Calculated properties

orthorhombic TiCo3Pd5 intermetallic (Imm2) by SevenNet-l3i5 (machine-learned potential) -> energy of formation -0.20 eV per atom
trigonal tantalum aluminum silicide (TaAlSi) (P3112) by PET-OMat-S (machine-learned potential) -> energy of formation -0.35 eV per atom
rhombohedral platinum mercury fluoride (PtHgF6) (R-3) by r²SCAN -> energy of formation -1.57 eV per atom
rhombohedral PbZrPI (R3m) by MS0 -> energy of formation -0.50 eV per atom
Cs2HfF4I2 (I4/mmm) by GGA-PBEsol -> energy of formation -2.82 eV per atom
hexagonal U2Ru3Al intermetallic (P63/mmc) by HSE (remark: doubtful: it includes the strain energy of another functional's geometry) -> energy of formation -0.49 eV per atom
tetragonal gold aluminum sulfide (AuAlS2) (I-42d) by PET-OMAD-S (machine-learned potential) -> energy of formation -0.59 eV per atom
CsSbCl6 (R-3m) by GGA-PBEsol -> energy of formation -1.13 eV per atom